Computed values

Formula & Space group & Method & Result \\
\hline
strontium nickel oxide Sr$_2$NiO$_3$ & Immm & r²SCAN & E$_f$ -2.40 eV atom⁻¹ \\
MgGa2N2 & R-3m & HSE06 & E$_f$ -0.55 eV atom⁻¹ \\
GaSiTe & R$\bar{3}$m & HSE06 with spin-orbit coupling & computed band-gap energy 1.07 eV \\
Sr9Y2O12 & P-3m1 & HSE06 & computed smallest valence-to-conduction band separation at the same k-point 4.98 eV \\
intermetallic Dy$_2$Ir$_3$Al & R$\bar{3}$m & r²SCAN & V/N 17.7 Å^3/atom \\
Sc4Ir7Ge6 & Im-3m & r²SCAN & V/N 15.9 Å^3/atom \\
molybdenum ruthenium phosphide MoRuP$_2$ & P6$_3$/mmc & r²SCAN & E$_f$ -0.57 eV atom⁻¹ \\
BrClH$_3$NSn & P1 & rev-vdW-DF2 & net spin moment 0.00 μB per atom \\